## LaFeSi(001) [P4/nmm]
RPBE results
DFT (RPBE) adsorption energy for N*: -0.81 eV

## TiHg [P4/mmm]
revTPSS results
remark: the magnetic order is undecided
largest atomic magnetic moment: 0.79 μB
saturation magnetic polarisation Js: 0.00 T
absolute spin polarisation at the Fermi level: 0.00 %
energetic preference for ferromagnetism over the lowest-lying alternative ordering: -1 meV per magnetic atom

## Ta2WBe2 [P4/mbm]
DFT (r2SCAN) results
magnetic moment per atom: 0.00 Bohr magnetons per atom

## α-SrSiO3 [C2/c], Cu at an interstitial site
the study of a defect (r²SCAN, against HSE06's band edges) results
ΔEf of the defect at midgap under optimal growth conditions for its formation: 1.74 eV
E_f(Cu_i) at EF = E_VBM + Eg/2 with μ_Cu at its elemental value: 1.74 eV

## La2Rh2In [C2/c], compare: mixture
RPBE against the same mixture relaxed again results
energy above the competing-phase mixture (RPBE): 22 meV per atom

## Li2CaGeSe4(101) [I-42m]
r²SCAN+rVV10 results
surface energy σ: 0.54 J/m2

## Zr3GeO8 [I-42m]
r²SCAN+rVV10 results
E_form: -3.34 eV/atom

## Sr3MgSi2O8 [C2/c]
a learned potential, on slabs that it relaxed and DFT didn't results
area-weighted surface energy of the Wulff shape (MLIP-relaxed slabs, no DFT relaxation): 1.23 J/m2
surface area share of the dominant form in the equilibrium morphology (slabs relaxed by ML potential, not DFT): 32 %
equilibrium morphology flatness from MLFF-optimised slabs without DFT re-optimisation: 1.06
equilibrium morphology elongation (slabs optimised with an ML potential, not with DFT): 1.03
sphericity of the equilibrium crystal shape from slabs relaxed with a machine-learning potential rather than DFT: 0.932

## ordered Mg0.5Cd0.5S [P-4m2], Tl replacing Mg
r²SCAN, against HSE06's band edges results
donor depth below Ec: 1.05 eV
defect acceptor level above the valence band edge: 2.43 eV
trap depth of the deepest defect level, relative to the nearest band edge: 1.05 eV

## HgSnAs2 [I-42d]
r²SCAN+rVV10 results
K0: 58 GPa

## Hf4Sn2CN [P-3m1]
DFT (r2SCAN) results
density: 11.97 g/cm3
ΔE vs. competing phases: 34 meV per atom
atomisation energy per atom: 6.51 eV/atom
electronic DOS g(EF): 0.32 per eV per atom

## SrMg9Ag2 [I41/amd]
DFT (r2SCAN) results
mean atomic volume: 23.3 Å³ per atom

## Ti4ON4 [I4/m]
r²SCAN+rVV10 results
mean atomic volume: 10.0 Å³ per atom

## tilasite (CaMg(AsO4)F)
hybrid DFT (HSE06) results
calculated smallest direct band-gap energy Eg,dir: 6.32 eV

## YFe2Ga [Pmma]
DFT (r2SCAN) results
K0: 89 GPa

## Ni2VO2(BO3) [P21212]
r²SCAN+U results
K0: 187 GPa